Computed values

We ran r2SCAN+U on the (010) surface of BaMo2(P2O7)2 (C2/c) (ending in 2 O (out of 6 O) over half a plane of Ba, 2 P, 4 O (out of 6 O) and 2 O, from the bulk band edges) and found that its ionization energy is 5.38 eV.

When a (101)-oriented chalcopyrite CaGeN₂ surface (terminated by a half-occupied layer of N, with Ca beneath, from the bulk band edges) is calculated with HSE06, the ionization energy is 3.95 eV.

We ran r2SCAN+rVV10 on a (101̄4)-oriented MgHgSe₂ surface (R3m, rhombohedral) (terminated by a half-occupied layer of MgHg, with Se beneath, from the bulk band edges) and found that its ionization energy is 6.17 eV.

When a (0001)-oriented RbCd(CO₃)F surface (P6̄m2, hexagonal) (RbF-terminated, with CdCO₃ beneath, from the bulk band edges) is calculated with HSE06, the ionization energy is 5.12 eV.

When a (110)-oriented CuAlTeS surface (Cc, monoclinic) (Cu-terminated, with Te and Cu beneath, from the bulk band edges) is calculated with r²SCAN, the ionization energy is 4.96 eV.

When a (201)-oriented As₂Se₃ surface (C2/m, monoclinic) (Se-terminated, with Se and As beneath, from the bulk band edges) is calculated with r2SCAN+rVV10, the ionization energy is 5.34 eV.

When the (10-4) surface of CaAlF5 (P21/c) (ending in 2 F over CaAlF, from the bulk band edges) is calculated with HSE06, the ionization energy is 9.88 eV.

When a (001)-oriented BaAgAsS₃ surface (C2/m, monoclinic) (Ba-terminated, with AsS₂ beneath, from the bulk band edges) is calculated with HSE06, the ionization energy is 4.80 eV.

When a (010)-oriented wolframite-type MgMoO₄ surface (P2/c, monoclinic) (terminated by 2 O, with Mg beneath, from the bulk band edges) is calculated with HSE06, the ionization energy is 7.83 eV.

When a (101̄1)-oriented TlBiTe₂ surface (R3̄m, rhombohedral) (terminated by a half-occupied layer of Tl, with Te beneath, from the bulk band edges) is calculated with r2SCAN+rVV10, the ionization energy is 4.61 eV.

When a (001)-oriented Zn₂GeSiP₄ surface (I4̄, tetragonal) (terminated by a half-occupied layer of ZnGe, with 2 P beneath, from the bulk band edges) is calculated with HSE06, the ionization energy is 4.88 eV.

When a (011̄)-oriented Y₄Hf₃O₁₂ surface (P1̄, triclinic) (terminated by 2 O, with O beneath, from the bulk band edges) is calculated with r²SCAN, the ionization energy is 6.80 eV.

When a (101̄0)-oriented BaGe₄O₉ surface (P321, trigonal) (O-terminated, with O and BaGe₂O beneath, from the bulk band edges) is calculated with HSE06, the ionization energy is 9.20 eV.

We ran r²SCAN on a (100)-oriented K₂Na(NH₂)₃ surface (P4₂/m, tetragonal) (terminated by a half-occupied layer of K, with 2 H beneath, from the bulk band edges) and found that its ionization energy is 2.87 eV.

When the (100) surface of CuAlSe2 (P42/m) (ending in half a plane of Cu over Se, from the bulk band edges) is calculated with r2SCAN+rVV10, the ionization energy is 5.80 eV.

When a (210)-oriented CsLiCdP₂O₇ surface (Pmc2₁, orthorhombic) (terminated by a half-occupied layer of O, with a half-occupied layer of Cs₂Li₄O₄, a half-occupied layer of O and O beneath, from the bulk band edges) is calculated with HSE06, the ionization energy is 7.72 eV.

We ran HSE06 on a (011̄)-oriented K₂PbO₂ surface (P1̄, triclinic) (terminated by 2 K, with K₂PbO₃ beneath, from the bulk band edges) and found that its ionization energy is 3.91 eV.

We ran HSE06 on a (101̄)-oriented C₈H₁₈Cu₃N₁₂O₆S₂ surface (P1̄, triclinic) (N-terminated, with CuHO beneath, from the bulk band edges) and found that its ionization energy is 6.89 eV.

We ran HSE06 on a (101̄0)-oriented hexagonal diamond Si surface (P6₃/mmc, hexagonal) (Si-terminated, with Si beneath, from the bulk band edges) and found that its ionization energy is 4.84 eV. Experimentally, Si (phase not stated) has an ionisation energy of 5.15 eV (single crystal, cleaved surface, high-resistivity range, photoelectric threshold).

We ran r²SCAN on a (101)-oriented HfTi₂Pd₄Sb₄ surface (I4̄2m, tetragonal) (terminated by a half-occupied layer of Sb, with Pd beneath, from the bulk band edges) and found that its ionization energy is 4.68 eV.

We ran r²SCAN on the (001) surface of Ca2BN2F (Pnma) (ending in Ca over N, from the bulk band edges) and found that its ionization energy is 5.08 eV.

We ran HSE06 on the (001) surface of Ca2SnSe3 (Immm) (ending in half a plane of SnSe over CaSe, from the bulk band edges) and found that its ionization energy is 5.08 eV.

We ran HSE06 on a (201̄)-oriented BiCrO₄F surface (C2/m, monoclinic) (O-terminated, with Bi beneath, from the bulk band edges) and found that its ionization energy is 7.73 eV.

When a (111̄)-oriented Ag₂ZnMnO₄ surface (P2/m, monoclinic) (O-terminated, with O and Ag₂ZnMn beneath, from the bulk band edges) is calculated with r2SCAN+U, the ionization energy is 5.40 eV.